Formula & Space group & Functional & Result & measured \\
\hline
xenotime ErPO4 & - & PBEsol, quasi-harmonic to first order & mean linear CTE (300–1000 K, PBEsol) 5.6 10⁻⁶/K; direction-averaged linear CTE at 300 K from PBEsol 4.5 10⁻⁶/K; GGA-PBEsol mean Grüneisen coefficient at 300 K 0.83; PBEsol temperature derivative of pressure at constant volume at 300 K 2.00 MPa/K; a-axis thermal expansion coefficient at 300 K (PBEsol) 3.7 10⁻⁶/K; αb (300 K, PBEsol) 3.7 10⁻⁶/K & linear thermal expansion coefficient = 6 10⁻⁶/K (zircon, 293 to 1273 K, dilatometer) \\
GdCo12B6 & R-3m & PBEsol, quasi-harmonic to first order & mean linear CTE (300–1000 K, PBEsol) 8.2 10⁻⁶/K; direction-averaged linear CTE at 300 K from PBEsol 7.0 10⁻⁶/K; GGA-PBEsol mean Grüneisen coefficient at 300 K 1.39; PBEsol temperature derivative of pressure at constant volume at 300 K 4.89 MPa/K & - \\
Y4PtGa12 & Im-3m & PBEsol, quasi-harmonic to first order & mean linear CTE (300–1000 K, PBEsol) 15.4 10⁻⁶/K; direction-averaged linear CTE at 300 K from PBEsol 14.8 10⁻⁶/K; GGA-PBEsol mean Grüneisen coefficient at 300 K 1.79; PBEsol temperature derivative of pressure at constant volume at 300 K 3.94 MPa/K & - \\
EuHfZr2N4 & R3m & PBEsol, quasi-harmonic to first order & mean linear CTE (300–1000 K, PBEsol) 8.3 10⁻⁶/K; direction-averaged linear CTE at 300 K from PBEsol 7.2 10⁻⁶/K; GGA-PBEsol mean Grüneisen coefficient at 300 K 1.74; PBEsol temperature derivative of pressure at constant volume at 300 K 4.71 MPa/K & - \\
TbOsPO & P4/nmm & PBEsol, quasi-harmonic to first order & mean linear CTE (300–1000 K, PBEsol) 7.7 10⁻⁶/K; direction-averaged linear CTE at 300 K from PBEsol 7.1 10⁻⁶/K; GGA-PBEsol mean Grüneisen coefficient at 300 K 1.11 & - \\
BaRu4Sb12 & Im-3 & PBEsol, quasi-harmonic to first order & mean linear CTE (300–1000 K, PBEsol) 9.3 10⁻⁶/K; direction-averaged linear CTE at 300 K from PBEsol 8.8 10⁻⁶/K; GGA-PBEsol mean Grüneisen coefficient at 300 K 1.57; PBEsol temperature derivative of pressure at constant volume at 300 K 2.67 MPa/K & - \\
Y4Rh9Ge5 & R-3m & PBEsol, quasi-harmonic to first order & mean linear CTE (300–1000 K, PBEsol) 9.8 10⁻⁶/K; direction-averaged linear CTE at 300 K from PBEsol 9.4 10⁻⁶/K; GGA-PBEsol mean Grüneisen coefficient at 300 K 1.98; PBEsol temperature derivative of pressure at constant volume at 300 K 4.69 MPa/K & - \\
inverse perovskite Ba3PbO & Pm-3m & PBEsol, quasi-harmonic to first order & mean linear CTE (300–1000 K, PBEsol) 17.2 10⁻⁶/K; direction-averaged linear CTE at 300 K from PBEsol 17.0 10⁻⁶/K; GGA-PBEsol mean Grüneisen coefficient at 300 K 1.56 & - \\
BaNi2Ge2 & Pnma & PBEsol, quasi-harmonic to first order & mean linear CTE (300–1000 K, PBEsol) 12.4 10⁻⁶/K; direction-averaged linear CTE at 300 K from PBEsol 12.0 10⁻⁶/K; GGA-PBEsol mean Grüneisen coefficient at 300 K 1.07; PBEsol temperature derivative of pressure at constant volume at 300 K 2.13 MPa/K & - \\
Zr5Sb3P & P6_3/mcm & PBEsol, quasi-harmonic to first order & mean linear CTE (300–1000 K, PBEsol) 10.7 10⁻⁶/K; direction-averaged linear CTE at 300 K from PBEsol 10.2 10⁻⁶/K; GGA-PBEsol mean Grüneisen coefficient at 300 K 1.83; PBEsol temperature derivative of pressure at constant volume at 300 K 3.56 MPa/K & - \\
Al8C3N4 & R-3m & PBEsol, quasi-harmonic to first order & mean linear CTE (300–1000 K, PBEsol) 6.2 10⁻⁶/K; direction-averaged linear CTE at 300 K from PBEsol 4.4 10⁻⁶/K; GGA-PBEsol mean Grüneisen coefficient at 300 K 0.90; PBEsol temperature derivative of pressure at constant volume at 300 K 2.26 MPa/K & - \\
YOs4P12 & Im-3 & PBEsol, quasi-harmonic to first order & mean linear CTE (300–1000 K, PBEsol) 8.1 10⁻⁶/K; direction-averaged linear CTE at 300 K from PBEsol 7.2 10⁻⁶/K; GGA-PBEsol mean Grüneisen coefficient at 300 K 1.74; PBEsol temperature derivative of pressure at constant volume at 300 K 4.00 MPa/K & - \\